Computed values

Crystal; Space group; Method; Result
Mn2NaRb3Br9; P-3m1, no. 164; r2SCAN+U+rVV10; "Mn-3d N(E_F) per eV per Mn atom 0.24; Br-4p N(E_F) per eV per Br atom 0.16"
AgPd5As; P4/mmm, no. 123; r2SCAN meta-GGA; "Pd-4d N(E_F) per eV per Pd atom 0.27; Ag-4d N(E_F) per eV per Ag atom 0.14; As-4s N(E_F) per eV per As atom 0.085; As-4p N(E_F) per eV per As atom 0.41"
Al4Ca3Si2; P-62m, no. 189; r2SCAN meta-GGA; "Ca-3d N(E_F) per eV per Ca atom 0.34; Al-3p N(E_F) per eV per Al atom 0.30; Si-3p N(E_F) per eV per Si atom 0.29"
FeDy2C4; Ibam, no. 72; r2SCAN meta-GGA; "Dy-5d N(E_F) per eV per Dy atom 0.030; Fe-3d N(E_F) per eV per Fe atom 0.096; C-2p N(E_F) per eV per C atom 0.019"
Sn2V; I4/mcm, no. 140; r2SCAN meta-GGA; "V-3d N(E_F) per eV per V atom 0.44; Sn-5s N(E_F) per eV per Sn atom 0.037; Sn-5p N(E_F) per eV per Sn atom 0.20"
Co3Pt; Pmm2; r2SCAN meta-GGA; "Co-3d N(E_F) per eV per Co atom 0.67; Pt-5d N(E_F) per eV per Pt atom 0.28"
TiNiIr2; P4/mmm; r2SCAN meta-GGA; "Ti-3d N(E_F) per eV per Ti atom 0.23; Ni-3d N(E_F) per eV per Ni atom 0.51; Ir-5d N(E_F) per eV per Ir atom 0.60"
VRuP; Pnma; r2SCAN meta-GGA; "V-3d N(E_F) per eV per V atom 0.50; Ru-4d N(E_F) per eV per Ru atom 0.21; P-3p N(E_F) per eV per P atom 0.049"